With DFT-r2SCAN, we obtain for O-deficient site (V_O) with 2 Cl added, close to the a-SiO₂/a-InGaZnO₄ interface (z = 0.8 Å into amorphous InGaZnO₄, with z = 0 at interface 1) (remark: one site in one model; includes a wider rearrangement of the stack; its depth differs with its charge; the same calculation in HSE06 missed its lab check) a defect level (+2/0) above EV of a-InGaZnO₄ of 0.24 eV.